DFT results

Within r²SCAN, B at the coincidence interface of Mo(110) with N-terminated TiN(111) (one solute atom per 0.98 nm², matched at 14:13 surface cells, rotated by 0.8°, TiN strained by 0.2% and -2.7%) (remark: not checked against measurements; an idealized interface, with no sites tried inside the TiN; the fracture surfaces are metastable) is found to have a free surface segregation energy, bulk Mo interstitial site → Mo fracture surface (negative when surface-bound) of -2.79 eV. C at the Σ5 (001) twist grain boundary in bcc Mo (one solute atom per 0.99 nm²) was studied in r²SCAN (remark: not checked against measurements), where its solute segregation energy at the fracture surface, lowest-energy site of both surfaces, relative to an interstitial site in bulk Mo (negative means attraction to the surface) equals -2.77 eV.